Simulation summary

polar orthorhombic (Pca21) ZrO2 with Yb on 6.25% of the cation sites and compensating vacancies on 1.56% of the O sites, stress-free, one quasi-random Zr30Yb2O63 cell, uniform polarization reversal with oxygen crossing the cation planes, through Pbcm by r2SCAN (remark: the same calculation in r2SCAN+rVV10 missed its lab check; real films switch at far lower fields) -> intrinsic coercive field from max. dE/dP along the path, forward switching 16.2 MV/cm, backward-switching intrinsic Ec, from the steepest gradient of the energy–polarization path 15.1 MV/cm
polar orthorhombic ZrO2 with Ti substituting for 6.25% of the cations, (111) film at -2% biaxial strain, one quasi-random Zr30Ti2O64 cell, uniform polarization reversal through the tetragonal structure by PBEsol (remark: the same calculation in r2SCAN+rVV10 missed its lab check; real films switch at far lower fields) -> intrinsic coercive field from max. dE/dP along the path, forward switching 8.4 MV/cm, backward-switching intrinsic Ec, from the steepest gradient of the energy–polarization path 7.7 MV/cm
cation-codoped polar orthorhombic ZrO2 containing Ga (3.12% of cation sites) and Ta (3.12% of cation sites), stress-free, one quasi-random Zr30GaTaO64 cell, uniform polarization reversal through the tetragonal structure by r2SCAN (remark: the same calculation in r2SCAN+rVV10 missed its lab check; real films switch at far lower fields) -> intrinsic coercive field from max. dE/dP along the path, forward switching 6.5 MV/cm, backward-switching intrinsic Ec, from the steepest gradient of the energy–polarization path 8.3 MV/cm
polar orthorhombic (Pca21) ZrO2 with Zn on 6.25% of the cation sites and compensating vacancies on 3.12% of the O sites, stress-free, one quasi-random Zr30Zn2O62 cell, uniform polarization reversal with oxygen crossing the cation planes, through Pbcm by r2SCAN (remark: the same calculation in r2SCAN+rVV10 missed its lab check; includes an atom's hop to another site; real films switch at far lower fields) -> intrinsic coercive field from max. dE/dP along the path, forward switching 20.6 MV/cm, backward-switching intrinsic Ec, from the steepest gradient of the energy–polarization path 11.2 MV/cm
polar orthorhombic (Pca21) ZrO2 with Ge on 3.12% of the cation sites and uncompensated vacancies on 1.56% of the O sites, stress-free, one quasi-random Zr31GeO63 cell, uniform polarization reversal with oxygen crossing the cation planes, through Pbcm by r²SCAN+rVV10 (remark: this method missed its lab check; real films switch at far lower fields) -> intrinsic coercive field from max. dE/dP along the path, forward switching 12.8 MV/cm, backward-switching intrinsic Ec, from the steepest gradient of the energy–polarization path 12.8 MV/cm
polar orthorhombic Hf0.5Zr0.5O2 with Ge substituting for 9.38% of the cations, stress-free, one quasi-random Zr15Hf14Ge3O64 cell, uniform polarization reversal through the tetragonal structure by PBEsol (remark: the same calculation in r2SCAN+rVV10 missed its lab check; real films switch at far lower fields) -> intrinsic coercive field from max. dE/dP along the path, forward switching 9.4 MV/cm, backward-switching intrinsic Ec, from the steepest gradient of the energy–polarization path 6.5 MV/cm
wurtzite Al0.75Sc0.25N with Gd on 12.5% of the cation sites, stress-free, one quasi-random Al30Sc12Gd6N48 cell, uniform polarization reversal through the layered hexagonal structure by PBEsol (remark: the same calculation in r2SCAN+rVV10 missed its lab check; real films switch at far lower fields) -> intrinsic coercive field from max. dE/dP along the path, forward switching 12.6 MV/cm, backward-switching intrinsic Ec, from the steepest gradient of the energy–polarization path 13.0 MV/cm
Hf0.5Zr0.5O2 (polar orthorhombic, Pca2_1) co-doped with Al on 6.25% and Ce on 3.12% of cation sites, with charge-compensating vacancies on 1.56% of the O sublattice, stress-free, one quasi-random Zr15Hf14Al2CeO63 cell, uniform polarization reversal through the tetragonal structure by r2SCAN (remark: the same calculation in r2SCAN+rVV10 missed its lab check; the tetragonal structure is distorted; real films switch at far lower fields) -> intrinsic coercive field from max. dE/dP along the path, forward switching 10.3 MV/cm, backward-switching intrinsic Ec, from the steepest gradient of the energy–polarization path 9.2 MV/cm
polar orthorhombic (Pca21) HfO2 with In on 12.5% of the cation sites and Nb on 12.5% of the cation sites, stress-free, one quasi-random Hf24In4Nb4O64 cell, uniform polarization reversal through the tetragonal structure by PBEsol (remark: the same calculation in r2SCAN+rVV10 missed its lab check; the tetragonal structure is no minimum here, so the path may pass by others; real films switch at far lower fields) -> intrinsic coercive field from max. dE/dP along the path, forward switching 12.9 MV/cm, backward-switching intrinsic Ec, from the steepest gradient of the energy–polarization path 13.2 MV/cm
polar orthorhombic ZrO2 with Ge substituting for 6.25% of the cations, (001) film at -1% biaxial strain, one quasi-random Zr30Ge2O64 cell, uniform polarization reversal with oxygen crossing the cation planes, through Pbcm by PBEsol (remark: the same calculation in r2SCAN+rVV10 missed its lab check; real films switch at far lower fields) -> intrinsic coercive field from max. dE/dP along the path, forward switching 15.6 MV/cm, backward-switching intrinsic Ec, from the steepest gradient of the energy–polarization path 15.7 MV/cm
cation-codoped polar orthorhombic HfO2 containing Lu (6.25% of cation sites) and Ta (6.25% of cation sites), stress-free, one quasi-random Hf28Lu2Ta2O64 cell, uniform polarization reversal with oxygen crossing the cation planes, through Pbcm by r2SCAN (remark: the same calculation in r2SCAN+rVV10 missed its lab check; real films switch at far lower fields) -> intrinsic coercive field from max. dE/dP along the path, forward switching 18.6 MV/cm, backward-switching intrinsic Ec, from the steepest gradient of the energy–polarization path 18.7 MV/cm
polar orthorhombic (Pca21) Hf0.5Zr0.5O2 with Ca on 3.12% of the cation sites and compensating vacancies on 1.56% of the O sites, (111) film at 0% biaxial strain, one quasi-random Zr16Hf15CaO63 cell, uniform polarization reversal with the polar and spacer layers swapping roles by r2SCAN (remark: the same calculation in r2SCAN+rVV10 missed its lab check; real films switch at far lower fields) -> intrinsic coercive field from max. dE/dP along the path, forward switching 10.4 MV/cm, backward-switching intrinsic Ec, from the steepest gradient of the energy–polarization path 10.2 MV/cm